First-principles data

Cd₃MgSe₄ (P4̄3m) by WC (remark: doubtful: it includes the strain energy of another functional's geometry) → mixing enthalpy with respect to F4̄3m CdSe and F4̄3m MgSe 2.105 meV atom⁻¹
MgCdSe2 (P-4m2) by WC (remark: doubtful: it includes the strain energy of another functional's geometry) → mixing enthalpy with respect to F4̄3m CdSe and F4̄3m MgSe 1.959 meV atom⁻¹